Computed values

Within GGA-PBEsol, LiF2 (P-1) (remark: doubtful) is found to have a length of lattice vector c of 7.392 Å.